DFT results

compound & symmetry & system & functional & remark & result \\
\hline
HfCl₄ on amorphous Al₂O₃ bearing 7.2 nm⁻² F & - & undissociated, 0.90 molecules/nm² & r²SCAN+rVV10 & one small patch, and a learned potential made the glass; the surface is metastable, as it has a lower form; at best metastable, as a reacted form is lower in r2SCAN+rVV10 & shortest Hf(adsorbate)-O(surface) bond length 2.33 Å; shortest Hf(adsorbate)-F(surface) bond length 2.20 Å; largest change in d(Hf–Cl) from the free to the adsorbed molecule 0.147 Å \\
an SnS-type monolayer of GeS & - & at -4% biaxial strain, relaxed from a polar start & HSE06 on r²SCAN+rVV10 geometries & not checked against measurements & valence band maximum relative to the vacuum above (at 0.78 of the way from Γ to X) -5.301 eV; energy of the conduction band bottom at the zone centre with the top-side vacuum level set to zero -3.379 eV \\
wurtzite AlN & P63mc & Mg on Al's site next to a vacancy of N, in its lowest form at each charge & DFT (r2SCAN) & not checked against measurements & (+2/+1) defect level above the top of the valence band 0.60 eV; rate of change with pressure of ET − EV for the (+2/+1) level -29 meV/GPa; d[EC − ε(+2/+1)]/dP 71 meV/GPa \\
Si–Ge bond cleavage in Si(GeH₃)₃-GeH₃ (a cluster model of SiGe) by HF in aqueous solution & - & associative attack at 1 molar etchant, with 3 more water molecules included explicitly & LC-ωPBE-D3(BJ)/SMD//B3LYP-D4 & this method missed its lab check; no saddle was found, so a constrained structure stands in for it & ΔG_TS2 relative to the free reactants (Si-Ge breaking, T = 25 °C) 144.1 kJ/mol \\
gaseous (SiMe2OMe)2O & - & name: 1,3-dimethoxytetramethyldisiloxane & PBE0-D3(BJ)//ωB97X-D3(BJ) & not checked against measurements; the ion is at best metastable & adiabatic electron affinity (AEA) with the anion as a loose complex of fragments -0.43 eV; VDE (fragmented anion, loosely held together) 3.90 eV \\
the reaction Ni(dmap)* → Ni* + dmap* on Ni/Si-terminated NiSi(111) & - & dmap: 1-dimethylamino-2-propoxide & rev-vdW-DF2 & this method puts whole depositions too far uphill & reaction energy for separately adsorbed reactants and products 0.34 eV \\
pair of neutral O and Pb atoms in vacuum & - & lowest electronic state found, positive when Pb carries the partial positive charge & scalar-relativistic r²SCAN & - & dipole moment at a separation of 1.8 Å 3.86 D \\
Nb₂O₅ in non-crystalline form & - & one H2 molecule, lowest-energy site in one cell, centered 2.62 Å from the nearest atom of the pristine glass, shortest contact H–O 2.45 Å & rev-vdW-DF2 on r²SCAN+rVV10 geometries & not checked against measurements; a learned potential made the glass & solution energy (relative to the free gas, negative if bound) -0.17 eV \\